When a N atom occupying a C lattice site (next to 1 Si and 3 Ti) in WTiSi3C5 in P3m1, #156 (1 out of 20) is calculated with LAK (remark: doubtful: it includes the strain energy of another functional's geometry), the energy of substitution is -2.51 eV.
When a vanadium atom occupying a W lattice site (site 1 of 2) in W3Mo3Al2 in Pmm2, #25 (1 out of 12) is calculated with MACE-MPA-0 (machine-learned potential), the energy of substitution is -0.18 eV.